Calculations on FeIr3Zn2 (space group Cmmm) with PBEsol+DMFT yield a largest long-lived d-shell local moment in the paramagnetic state of 2.715 Bohr magnetons and a largest instantaneous d-electron local moment of 2.918 Bohr magnetons.
With PBEsol+DMFT, we obtain for the Mg-Ni-Ga compound MgNiGa (space group P$\bar{6}$2m) a largest long-lived d-shell local moment in the paramagnetic state of 0.086 Bohr magnetons, a largest instantaneous d-electron local moment of 0.956 Bohr magnetons and a quasiparticle mass renormalization of 1.173.
With PBEsol+DMFT, we obtain for Be substituting for Si in β-MoSi2 (space group P6222) (1 in 18) a largest long-lived d-shell local moment in the paramagnetic state of 0.103 Bohr magnetons and a largest instantaneous d-electron local moment of 1.688 Bohr magnetons.
Calculations on nickel on the platinum site (13-fold site) in Mg-Pt-Al compound Mg$_5$Pt$_6$Al (space group Immm) (1 in 12) with PBEsol+DMFT yield a largest long-lived d-shell local moment in the paramagnetic state of 0.035 Bohr magnetons and a largest instantaneous d-electron local moment of 0.920 Bohr magnetons.
With PBEsol+DMFT, we obtain for Ni substituting for Ge in thortveitite-type Sc2Ge2O7 (space group C2/m) (1 in 8) a largest long-lived d-shell local moment in the paramagnetic state of 1.704 Bohr magnetons and a largest instantaneous d-electron local moment of 1.978 Bohr magnetons.
Calculations on a (110)-oriented surface of Co-Ni-Ga compound Co$_2$NiGa$_3$ (space group P4/mmm) (5.9 Å film) with PBEsol+DMFT yield a largest long-lived d-shell local moment in the paramagnetic state of 0.459 Bohr magnetons, a largest instantaneous d-electron local moment of 1.457 Bohr magnetons and a quasiparticle mass renormalization of 1.663.
Calculations on Co substituting for Si in NiSi (space group Pmmn) (12.5% Co) with PBEsol+DMFT yield a largest long-lived d-shell local moment in the paramagnetic state of 0.615 Bohr magnetons and a largest instantaneous d-electron local moment of 1.466 Bohr magnetons.
With PBEsol+DMFT, we obtain for scandium on the titanium site in Ti-Fe-Au compound TiFe$_4$Au (space group F$\bar{4}$3m) (1 in 4) a largest long-lived d-shell local moment in the paramagnetic state of 1.619 Bohr magnetons and a largest instantaneous d-electron local moment of 2.287 Bohr magnetons.
Calculations on a neutral vacant fluorine site in LiSrCrF$_6$ (lithium strontium chromium fluoride) (space group P312) (27-atom cell) with PBEsol+DMFT yield a largest long-lived d-shell local moment in the paramagnetic state of 3.903 Bohr magnetons and a largest instantaneous d-electron local moment of 3.938 Bohr magnetons.
With PBEsol+DMFT, we obtain for ordered RuGe$_{0.5}$Sn$_{0.5}$ (space group P4/mmm) a largest long-lived d-shell local moment in the paramagnetic state of 0.000 Bohr magnetons and a largest instantaneous d-electron local moment of 1.441 Bohr magnetons.
Calculations on Fe3Al (space group Fm-3m) with PBEsol+DMFT yield a largest long-lived d-shell local moment in the paramagnetic state of 2.292 Bohr magnetons and a largest instantaneous d-electron local moment of 2.594 Bohr magnetons.
Calculations on iridium on the platinum site (site 2 of 3) in Fe-Pt-Ni compound Fe$_2$Pt$_5$Ni$_3$ (space group P4/mmm) (10% Ir) with PBEsol+DMFT yield a largest long-lived d-shell local moment in the paramagnetic state of 2.699 Bohr magnetons and a largest instantaneous d-electron local moment of 2.906 Bohr magnetons.